With r2SCAN, we obtain for the 193Ir nuclear gamma resonance (NGR) spectrum of Sc2Mn3Ir [C2/m, no. 12] a chemical isomer shift of Ir relative to iridium metal of 1.52 mm/s.
Calculations on DyPtGe2 [Immm, no. 71] with r2SCAN yield a volume-normalised absorption cross-section of a small spherical particle in water over 400–700 nm of 12 μm²/μm³ and a volume-normalised absorption cross-section of a small spherical particle in water over 700–1350 nm of 6.0 μm²/μm³.